First-principles data

1. Si2N2O [Cmc21], interstitial helium (He_i), most stable configuration on the diffusion path: PBEsol (remark: not checked against measurements) Ω_rel at q = 0 3.6 Å³
2. zinc-blende ZnS [F-43m], interstitial germanium (Ge_i), most stable configuration on the diffusion path: HSE06 (remark: a rival form or path lies close; not checked against measurements) Ω_rel at q = 0 32.1 Å³
3. ZB InP, tin–oxygen complex (SnIn–OP), energetically preferred configuration in each charge state: HSE06 (remark: the pair may not be bound) relaxation volume in charge state +2 with the Fermi level at the valence band maximum -6.9 Å³, charge-state +2 relaxation volume, Fermi level pinned to the conduction band edge 21.5 Å³, minimum dE_f/dε over defect orientations for biaxial tensile strain in the (001) plane, q = +2, EF at the VBM 13 meV/%, (dE_f/dε_∥)_max over orientations, (001) biaxial strain, tension positive, q = +2, EF = E_VBM 35 meV/%, minimum ∂E_form/∂ε over orientations, uniaxial tension along [110] with lateral relaxation, charge state +2, Fermi level at Ev -23 meV/%, max ∂E_form/∂ε for [110] uniaxial stress, tension positive, maximum taken over orientations, charge state q = +2, εF = VBM 44 meV/%
4. c-BN, magnesium–beryllium complex (MgB–BeB), energetically preferred configuration in each charge state: HSE06 (remark: not checked against measurements) relaxation volume in charge state -1 with the Fermi level at the valence band maximum 12.4 Å³, charge-state -1 relaxation volume, Fermi level pinned to the conduction band edge 11.9 Å³, minimum dE_f/dε over defect orientations for biaxial tensile strain in the (001) plane, q = -1, EF at the VBM -516 meV/%, (dE_f/dε_∥)_max over orientations, (001) biaxial strain, tension positive, q = -1, EF = E_VBM -434 meV/%, minimum ∂E_form/∂ε over orientations, uniaxial tension along [110] with lateral relaxation, charge state -1, Fermi level at Ev -275 meV/%, max ∂E_form/∂ε for [110] uniaxial stress, tension positive, maximum taken over orientations, charge state q = -1, εF = VBM -163 meV/%
5. rhombohedral LaAlO3, hydrogen–hafnium complex (H_i–Hf_Al), energetically preferred configuration in each charge state: r²SCAN (remark: rough, as the host's stress is far from linear; not checked against measurements) relaxation volume in charge state +1 with the Fermi level at the valence band maximum 19.6 Å³, charge-state +1 relaxation volume, Fermi level pinned to the conduction band edge 18.6 Å³
6. 4H-SiC [P63mc], Al on Si's site next to Mg on Si's site, in its lowest form at each charge: HSE06 (remark: the spin is unsure; not checked against measurements) Ω_rel at q = 0 11.1 Å³, formation energy sensitivity to equibiaxial tensile strain in the (001) plane for the defect with charge 0, ∂E_form/∂ε -296 meV/%, dE_f/dε for uniaxial stress ∥ [100] (ε > 0 in tension, q = 0, min. over orientations) -120 meV/%, strain derivative of the defect formation energy for uniaxial stress along [100] (tensile strain positive), charge state 0, maximum over defect orientations -111 meV/%
7. HfZrO4 [Pc], Ga on Hf's site next to W on Hf's site, an ordered alloy, in its lowest form at each charge: HSE06 (remark: not checked against measurements) relaxation volume in charge state -1 with the Fermi level at the valence band maximum -3.2 Å³, charge-state -1 relaxation volume, Fermi level pinned to the conduction band edge -4.9 Å³
8. wurtzite ZnO [P63mc], N on O's site next to S on O's site, in its lowest form at each charge: r²SCAN (remark: not checked against measurements) relaxation volume in charge state +1 with the Fermi level at the valence band maximum 14.5 Å³, charge-state +1 relaxation volume, Fermi level pinned to the conduction band edge 16.1 Å³, strain derivative of the defect formation energy, dE_f/dε, for biaxial tension in the (001) plane, q = +1, EF at the VBM -61 meV/%, minimum ∂E_form/∂ε over orientations, uniaxial tension along [100] with lateral relaxation, charge state +1, Fermi level at Ev -80 meV/%, max ∂E_form/∂ε for [100] uniaxial stress, tension positive, maximum taken over orientations, charge state q = +1, εF = VBM 72 meV/%
9. rutile GeO2 [P42/mnm], germanium-site scandium (ScGe), energetically preferred configuration in each charge state: DD-r2SCAN (remark: not checked against measurements) Ω_rel at q = 0 9.9 Å³
10. cuprite Cu2O, hydrogen–zinc complex (H_i–Zn_Cu), energetically preferred configuration in each charge state: DD-r2SCAN (remark: not checked against measurements) relaxation volume in charge state +1 with the Fermi level at the valence band maximum 4.4 Å³, charge-state +1 relaxation volume, Fermi level pinned to the conduction band edge 7.7 Å³
11. alpha-Al2O3 [R-3c], nitrogen–calcium complex (NO–CaAl), energetically preferred configuration in each charge state: HSE06 (remark: not checked against measurements) relaxation volume in charge state -1 with the Fermi level at the valence band maximum 15.0 Å³, charge-state -1 relaxation volume, Fermi level pinned to the conduction band edge 6.8 Å³
12. zinc-blende GaP [F-43m], Se on P's site, in its lowest form at each charge: DD-r2SCAN (remark: not checked against measurements) relaxation volume in charge state +1 with the Fermi level at the valence band maximum 7.4 Å³, charge-state +1 relaxation volume, Fermi level pinned to the conduction band edge 4.6 Å³, strain derivative of the defect formation energy, dE_f/dε, for biaxial tension in the (001) plane, q = +1, EF at the VBM -48 meV/%, formation energy change per unit tensile strain under [110] uniaxial stress, q = +1, EF at the valence band maximum -24 meV/%
13. α-Ge, fluorine–sulfur complex (F_i–S_Ge), energetically preferred configuration in each charge state: DD-r2SCAN relaxation volume in charge state -1 with the Fermi level at the valence band maximum 12.4 Å³, charge-state -1 relaxation volume, Fermi level pinned to the conduction band edge 4.7 Å³, minimum dE_f/dε over defect orientations for biaxial tensile strain in the (001) plane, q = -1, EF at the VBM -96 meV/%, (dE_f/dε_∥)_max over orientations, (001) biaxial strain, tension positive, q = -1, EF = E_VBM -32 meV/%, minimum ∂E_form/∂ε over orientations, uniaxial tension along [110] with lateral relaxation, charge state -1, Fermi level at Ev -75 meV/%, max ∂E_form/∂ε for [110] uniaxial stress, tension positive, maximum taken over orientations, charge state q = -1, εF = VBM 44 meV/%
14. zinc-blende BAs, silicon–beryllium complex (SiB–BeB), energetically preferred configuration in each charge state: r²SCAN (remark: not checked against measurements) Ω_rel at q = 0 19.2 Å³, lowest (most negative or least positive) strain derivative of the formation energy among defect orientations, (001) biaxial tension, q = 0 -264 meV/%, (dE_f/dε_∥)_max over orientations, (001) biaxial strain, tension positive, q = 0 -251 meV/%, dE_f/dε for uniaxial stress ∥ [110] (ε > 0 in tension, q = 0, min. over orientations) -130 meV/%, strain derivative of the defect formation energy for uniaxial stress along [110] (tensile strain positive), charge state 0, maximum over defect orientations -117 meV/%
15. CaF2 [Fm-3m], Na on Ca's site next to a vacancy of F, in its lowest form at each charge: r²SCAN (remark: not checked against measurements) relaxation volume in charge state -1 with the Fermi level at the valence band maximum 4.8 Å³, charge-state -1 relaxation volume, Fermi level pinned to the conduction band edge -6.0 Å³
16. bixbyite In2O3 [Ia-3], C on O's site next to Ge on In's site, in its lowest form at each charge: r²SCAN (remark: not checked against measurements) relaxation volume in charge state +3 with the Fermi level at the valence band maximum 10.4 Å³, charge-state +3 relaxation volume, Fermi level pinned to the conduction band edge 26.6 Å³, minimum dE_f/dε over defect orientations for biaxial tensile strain in the (001) plane, q = +3, EF at the VBM -132 meV/%, (dE_f/dε_∥)_max over orientations, (001) biaxial strain, tension positive, q = +3, EF = E_VBM -70 meV/%, minimum ∂E_form/∂ε over orientations, uniaxial tension along [110] with lateral relaxation, charge state +3, Fermi level at Ev -132 meV/%, max ∂E_form/∂ε for [110] uniaxial stress, tension positive, maximum taken over orientations, charge state q = +3, εF = VBM 85 meV/%